DFT results

Q: What does HSE give for Ag3TaTe4 (space group P-43m)?
A: The calculated E_g^dir is 2.32 eV.